Simulation summary

crystal & symmetry & functional & shear modulus μ [GPa] & modulus of elasticity [GPa] & lab value \\
\hline
MgNiSi2 & P21/m & r²SCAN & 48 & 126 & - \\
AuRhNb₆ & Pm3̄ & r²SCAN & 86 & 225 & - \\
FeCo6Ga5 & P-3m1 & r²SCAN & 101 & 258 & - \\
MgCuP₂O₇ & P1̄ & r2SCAN+U+rVV10 & 46 & 114 & - \\
hexagonal La2O3 & P-3m1 & r²SCAN & 43 & 115 & - \\
TiZr₂C₃ & P3̄m1 & r²SCAN & 172 & 415 & - \\
Ba5Nb4O15 & P-3m1 & r2SCAN+rVV10 & 68 & 173 & - \\
cesium triborate & P2₁2₁2₁ & r²SCAN & 17 & 42 & - \\
InSc₃O₆ & R3 & r²SCAN & 82 & 214 & - \\
AlMgSc₃ & Cmcm & GGA-PBEsol & 42 & 104 & - \\
germanium diselenide & Fdd2 & r2SCAN+rVV10 & 13 & 32 & GeSe2 (amorphous): shear modulus = 11 GPa, Young's modulus = 27.5 GPa \\
Al₂Fe₃La & Cmmm & r²SCAN & 56 & 139 & - \\
Bi₂Sc₃Te & P6̄2m & r2SCAN+rVV10 & 40 & 101 & - \\
CrVO4-type vanadium(III) phosphate & - & r2SCAN+U & 69 & 173 & - \\
Ga₂Cu₂SeS₃ & C2 & r2SCAN+rVV10 & 37 & 97 & - \\
Ir₂MgO₆ & P4₂/mnm & r²SCAN & 99 & 259 & - \\